DFT results

vanadium disilicide (space group P6<sub>2</sub>22, hexagonal), He interstitial migration, along the slowest direction, in the (001) plane by r2SCAN+rVV10 + harmonic transition-state theory on rescaled r2SCAN geometries and vibrations (remark: not checked against measurements; rough, as the barrier is comparable to kT; most of the impurity would be trapped at vacancies, so a measured diffusivity would be lower; reaching this path from the most stable site may cost more) → log10 of the diffusivity in m²/s (100 °C) -11.7, log10 of the diffusivity in m²/s (400 °C) -9.6, log10 of the diffusivity in m²/s (800 °C) -8.7, activation energy of diffusion (Arrhenius slope at 400 °C) 0.33 eV, log10 of the diffusion prefactor D0 in m²/s (400 °C) -7.1
TiAlN<sub>2</sub> (space group I4<sub>1</sub>/amd, tetragonal), P interstitial migration, P on the N site with that N atom displaced, slowest direction, along [001] by r2SCAN+rVV10 + harmonic transition-state theory on rescaled r2SCAN geometries and vibrations (remark: not checked against measurements; the small cell strains the interstitial, raising its energy; the small cell strains the saddle, raising its energy; one saddle of the network is mostly a move of host atoms, with an assumed prefactor; most of the impurity would be trapped at vacancies, so a measured diffusivity would be lower) → log10 of the diffusivity in m²/s (100 °C) -38.3, log10 of the diffusivity in m²/s (400 °C) -24.2, log10 of the diffusivity in m²/s (800 °C) -17.7, activation energy of diffusion (Arrhenius slope at 400 °C) 2.34 eV, log10 of the diffusion prefactor D0 in m²/s (400 °C) -6.7